First-principles data

- Ti4Mn2BeOs [P4/mmm]: DFT-LDA (remark: doubtful: it includes the strain energy of another functional's geometry) energy of mixing from Ti2MnOs and Ti2MnBe in the Fm-3m structure 17.00 meV/atom